First-principles data

At the PBEsol level, randomly distributed Zn_Ru substitutional defects in RuAl [No. 221] (concentration 24% on the ruthenium sublattice, 11.8 per 100 sites overall) shows a minimum Zn–Zn nearest-neighbor distance of 2.82 Å, a closest Zn···Ru contact of 2.71 Å, a closest Zn···Al contact of 2.51 Å, a minimum Ru–Ru nearest-neighbor distance of 2.92 Å, a closest Ru···Al contact of 2.44 Å and a minimum Al–Al nearest-neighbor distance of 2.70 Å. According to PBEsol, randomly distributed Zn_Al substitutional defects in Al [No. 225] (defect-to-lattice-site ratio 5.8:100) has a minimum Zn–Zn nearest-neighbor distance of 2.80 Å, a closest Zn···Al contact of 2.78 Å and a minimum Al–Al nearest-neighbor distance of 2.80 Å.